compound	case	method	remark	result
thermal ALD of Ni2Al3 on Al-terminated Ni2Al3(10-11) from Ni(dmap)2, then Al(CH3CH(CH2)CH3)3	doses: 10 Pa for 2 s then 100 Pa for 10 s, with 5 s purges, dmap: 1-dimethylamino-2-propoxide	a mean-field microkinetic model on optB88-vdW//rev-vdW-DF2 (worse than guessing on published processes)	this model missed its lab check; growth from the precursor alone may be false; the precursor already loosens a ligand as it lands; the model has no sink for the precursor's carbon, so any that stays limits growth; saturation is unsure, as dense layers rebuild the surface; growth, with solid C favoured; the amount may depend on the film's assumed reach; the co-reactant alone keeps depositing its own metal; not yet steady	net Al deposition per ALD cycle at 300 °C 13 atoms/nm²; net Ni deposition per ALD cycle at 300 °C 8.6 atoms/nm²
thermal ALD of CuAl2 on Al/Cu-terminated θ-CuAl2(101) from Cu(hfac)(vtms), then Al(CH3)3, then H2	doses: 10 Pa for 2 s then 100 Pa for 10 s then 100 Pa for 10 s, with 5 s purges, hfac: hexafluoroacetylacetonate, vtms: vinyltrimethylsilane, SiC5H12	a mean-field microkinetic model on RPBE//rev-vdW-DF2 (worse than guessing on published processes)	this model missed its lab check; the precursor already loosens a ligand as it lands; the model has no sink for the precursor's carbon, so any that stays limits growth; saturation is unsure, as dense layers rebuild the surface; the cycles deposit an excess of the co-reactant's metal, with solid Al2O3 favoured; the co-reactant alone keeps depositing its own metal; not yet steady	net Al deposition per ALD cycle at 400 °C 27 atoms/nm²; net Cu deposition per ALD cycle at 400 °C 0.023 atoms/nm²